Calculated properties

According to r2SCAN+rVV10, the (10-11) surface of BaCl2 (P63/mmc) (remark: perhaps lowered by a distortion) has a surface energy γ of 0.35 J m⁻². According to r2SCAN+rVV10, Ga$_2$PdS$_4$ (Pnnm, orthorhombic) (treated as non-magnetic) has a mass density of 4.25 g/cm^3 and a crystal binding energy relative to isolated atoms of 3.95 eV atom⁻¹. According to r²SCAN, Mn$_4$NdLaGeSi$_3$ (Amm2, orthorhombic) has a cell volume per atom of 18.4 Å3/atom. At the r²SCAN level, Bi$_2$Ag$_3$Cs$_3$ (Cmcm, orthorhombic) (remark: with spin-orbit coupling) shows a formation energy ΔE$_{cp}$ relative to the most competing phases of 32 meV/atom. According to r2SCAN+rVV10, Al$_4$In$_3$KSe$_8$ (P1, triclinic) has a formation enthalpy of -0.93 eV atom⁻¹. At the r²SCAN level, Ni$_3$Sr$_6$NaO$_{12}$ (R32, rhombohedral) shows an incompressibility of 117 GPa. According to HSE, Ti$_8$SrBa$_7$O$_{24}$ (I4mm, tetragonal) has a theoretical band gap of 3.37 eV. At the r2SCAN+rVV10 level, WO$_7$N$_2$ (P-1, triclinic) shows a net spin moment of 0.00 μB per atom. At the r²SCAN level, FeBiO$_4$ (I4$_1$md, tetragonal) shows a largest site-resolved magnetic moment of 3.85 μB, a spontaneous magnetization of 0.00 T and an E(lowest non-FM order) − E(FM) of -147 meV per magnetic atom. According to r²SCAN, Al$_3$YN$_4$ (Cmc2$_1$, orthorhombic) has a theoretical smallest direct band-gap energy E$_g$,dir of 0.76 eV. At the r²SCAN level, Zn$_2$NiMnGe$_2$ (P-4m2, tetragonal) shows a largest site-resolved magnetic moment of 3.17 μB, a spontaneous magnetization of 0.00 T, a modulus of the electron spin polarization P(E$_F$) of 0.00 % and an E(lowest non-FM order) − E(FM) of -75.5 meV per magnetic atom. According to diffusion Monte Carlo on cohesion (with LDA's fixed nodes), sodium iodide (P6$_3$/mmc, hexagonal) has a DMC cohesive energy of 2.71 eV atom⁻¹. As measured, NaI (Fm-3m) has a cohesive energy of 2.68 eV per atom (heats of formation). At the r²SCAN level, the (11-20) surface of Y3Ni2Al3O12 (R-3) shows a surface energy γ of 1.59 J m⁻². At the r²SCAN level, InGe$_3$N$_5$ (Cc, monoclinic) shows a mass density of 5.71 g/cm^3, a formation energy ΔE$_{cp}$ relative to the most competing phases of 105 meV/atom and a crystal binding energy relative to isolated atoms of 4.26 eV atom⁻¹. According to r2SCAN+rVV10, Sn3NbTe5 (P1) (remark: the magnetic order is undecided) has a net spin moment of 0.09 μB per atom. At the r2SCAN+rVV10 level, Au$_5$MoP$_4$ (P-1, triclinic) shows a mass density of 11.51 g/cm^3, a formation energy ΔE$_{cp}$ relative to the most competing phases of 233 meV/atom, a crystal binding energy relative to isolated atoms of 3.91 eV atom⁻¹ and a DOS at E$_F$ of 0.33 per eV per atom. According to r²SCAN, Ru$_2$Mg$_2$O$_7$ (I4$_1$22, tetragonal) has an energy lowering from the trial's own spin structure to the most stable one found, whether collinear or non-collinear of 0.0 meV per magnetic atom, an energy lowering due to spin noncollinearity with the structure frozen of 0.0 meV per magnetic atom, a noncollinear (NCL) energy gain ΔE vs. the lowest collinear (CL) state of 0.0 meV per magnetic atom, an energy gain of noncoplanar order over the lowest coplanar or collinear state of 0.0 meV per magnetic atom, a ΔE = E(FM) − E(lowest order, noncollinear included) of 166 meV per magnetic atom and a net magnetization after relaxing the spin orientations of 0.00 T. According to r²SCAN, WY$_3$N$_5$ (P4/nmm, tetragonal) has a mass density of 6.23 g/cm^3, a formation energy ΔE$_{cp}$ relative to the most competing phases of 40 meV/atom and a crystal binding energy relative to isolated atoms of 6.43 eV atom⁻¹. According to GGA-PBEsol, the (110) surface plane of GaNi (P2$_1$3, cubic) (treated as non-magnetic) has a surface energy γ of 1.83 J m⁻². According to r²SCAN, GaIr$_2$OsMn$_4$ (I-4m2, tetragonal) has a largest site-resolved magnetic moment of 3.60 μB, a spontaneous magnetization of 0.00 T, a modulus of the electron spin polarization P(E$_F$) of 0.00 % and an E(lowest non-FM order) − E(FM) of -202 meV per magnetic atom. At the r2SCAN+U level, WNiCu$_2$O$_5$ (P-1, triclinic) shows a formation enthalpy of -1.31 eV atom⁻¹. According to HSE, Bi8IrO15 (No. 1) has a theoretical smallest direct band-gap energy E$_g$,dir of 1.28 eV. At the r²SCAN level, SnSrNa$_2$ (Pmmn, orthorhombic) shows a theoretical band gap of 0.24 eV. At the r2SCAN+rVV10 level, HgK$_4$P$_2$ (R-3m, rhombohedral) shows an incompressibility of 19 GPa.